DFT results

Within hybrid DFT (HSE06), mercury substituting for gallium in wurtzite gallium nitride (charge +1, spin 1, about Cs symmetry, nucleus: Ga with 4 N at 1.93 to 1.95 Å, 3.91 Å from the atom with the most spin, mean of 2 alike) is found to have a ⁶⁹Ga quadrupolar coupling constant CQ of -7.87 MHz, an electric field gradient asymmetry parameter of 0.61, a local spin population from Voronoi analysis of 0.002 electrons, a PAW-sphere s spin population of the atom of -0.002 electrons and a d-orbital spin population in the atom's PAW sphere of 0.005 electrons. Os on Ga's site in beta-Ga2O3 (C2/m) (charge +1, spin 1, on the Ga site with 6 O at a mean 2.00 Å, about Cs symmetry, nucleus: Ga with 6 O at 1.92 to 2.09 Å, 3.11 Å from the atom with the most spin, mean of 2 alike) was studied in r2SCAN on HSE06 geometries, where its ⁶⁹Ga quadrupolar coupling constant CQ equals 10.1 MHz and its local spin population from Voronoi analysis equals -0.002 electrons.